compound, space group, system, method, remark, result
silicon (Si), -, "Zn at a substitutional site, charge -1, spin 1/2, about Cs symmetry, nucleus: Si with 4 Si at 2.36 to 2.37 Å, 3.81 Å from the atom with the most spin, mean of 2 alike", DD-PBE0 on HSE06 geometries, -, net spin within the atom's Voronoi cell 0.032 electrons
4H-silicon carbide, -, "N–O defect pair (N_C–O_C), 4H polytype, charge 0, spin 1/2, on the hexagonal site of C and the quasi-cubic site of C, about Cs symmetry, nucleus: Si with 3 C at 1.86 to 2.00 Å and 1 Si at 2.47 Å, 2.47 Å from the atom with the most spin", PBEsol on HSE06 geometries, this charge is never the stable one, net spin within the atom's Voronoi cell 0.017 electrons
monoclinic hafnium oxide, "P21/c, #14", "substitutional Mo impurity at the Hf site, charge -1, spin 3/2, about C1 symmetry, nucleus: Hf with 7 O at 2.05 to 2.26 Å, 3.38 Å from the atom with the most spin", r2SCAN on HSE06 geometries, -, net spin within the atom's Voronoi cell 0.004 electrons
β-silicon nitride, -, "Fe at an interstitial site, charge +2, spin 2, about Ci symmetry, nucleus: Si with 4 N at 1.72 to 1.78 Å, 3.47 Å from the atom with the most spin, mean of 2 alike, the 3rd highest in isotropic coupling's size of 3 such", DFT-HSE06, -, net spin within the atom's Voronoi cell 0.002 electrons; d contribution to the site's PAW-sphere spin magnetisation 0.001 electrons